First-principles data

When a substrate-free HfO<sub>2</sub> film with a thickness of 5 cation layers, cut parallel to the (111) plane of the polar Pca21 crystal (polar axis [001], O → N on the + face and O → F on the − face, 1 each per 45 Å²) is calculated with LDA on r²SCAN+rVV10 geometries (remark: not checked against measurements), the energy change from the bare film (per pair of charges put on the faces, taking up HF and NH3 and giving off H2O, negative if favorable) is -0.111 eV and the E<sub>vac</sub>(P+ face) − E<sub>vac</sub>(P− face) is -0.31 eV.

When the reaction O-WCl4* + H2S → O-WCl3(SH)* + HCl (co-reactant's ligand exchange; following O-H* + WCl5 → O-WCl4* + HCl; the grafted W is bonded to one O and one OH of the surface) on α-cristobalite SiO2(101) with 4.9 single silanols per nm² (1.63 nm² cell) is calculated with r²SCAN+rVV10, the r(W-S), bond formed, in the product geometry is 2.29 Å and the r(H-O), bond formed, in the product geometry is 0.96 Å.